| formula | space group | case | theory | average lattice thermal conductivity at 300 K from the Boltzmann transport equation (HSE06) [W/m·K] | lattice thermal conductivity along the least conductive direction at 300 K (BTE, HSE06) [W/m·K] | κL anisotropy (max/min) at 300 K from the HSE06 phonon BTE | mean fractional phonon linewidth ⟨Γ/ω⟩ at T = 300 K from HSE06 [%] | ratio of coherences' conductivity κC to total lattice thermal conductivity at 300 K (Boltzmann equation, HSE06) [%] |
|---|---|---|---|---|---|---|---|---|
| SrCrO4 | I41/a | temperature: 300 | Boltzmann equation in the hybrid HSE06 | 2.13 | 1.65 | 1.43 | 2.7 | 14.45 |